With SevenNet-0 (machine-learned potential), we obtain for YFeO3 (Pm-3m) a bulk modulus of 171 GPa.